Zr interfacial diffusion along the coincidence boundary between Cu(111) and 3C-SiC(111) terminated by Si, matched at 13:9 surface cells, rotated by 13.9°, SiC strained by -1.4% and -1.4%
functional: PBEsol
remark: the same calculation in r2SCAN missed its lab check; an idealized interface
relative stability of substitutional Zr (energy above the lowest-energy Zr state there): 0.00 eV